First-principles data

When AsSe4SF [P1] is calculated with rVV10 (remark: doubtful: the cell and its end members may not have kept one structure), the enthalpy of mixing ΔH_mix from the P1 end members AsS5F and AsSe5F is 12.36 meV/atom.